First-principles data

trigonal Ga₃AlAsSb₃ (space group P3m1) by DFT-LDA -> softest optical mode frequency at q = 0 (negative if unstable) 37.80 1/cm
Co2RuAl2 (space group C2/m) by DFT (PBEsol) -> magnetization M 0.51 μB/atom
monoclinic Y₂In₂Se (space group C2/m) by HSE06 hybrid DFT -> calculated electronic band gap 0.00 eV
trigonal SrOs₂O₆ (space group P3̄1m) by DFT (PBEsol) (remark: doubtful: the gap is so narrow that the bands may be crossed or inverted) -> calculated electronic band gap 0.05 eV
SrCa3Ge4 (space group Cm), -2% uniaxial strain along [100] by PET-OMAD-S (machine-learned potential) -> softest optical mode frequency at q = 0 (negative if unstable) 85.75 1/cm
1T-PdTe₂, uniaxially strained by -2.25% along [0001], zero transverse strain by AM05 -> density of states within about 0.2 eV of the Fermi energy 0.491 states/eV per atom, Fermi velocity averaged over the Fermi surface 6.942 10⁵ m/s, energy difference ΔE with respect to the unstrained lattice 3.376 meV/atom, applied uniaxial stress (σ > 0 for tension) -1.951 GPa
trigonal Th₂N₂Se (space group P3̄m1), uniaxial strain ∥ [11̄00]: -1% by PBEsol+SOC -> calculated minimum direct energy gap 1.462 eV
tetragonal Ba₂HfZrO₆ (space group P4/mmm), -2.4% isotropic strain within the (001) plane by HSE06 hybrid DFT -> calculated minimum direct energy gap 4.898 eV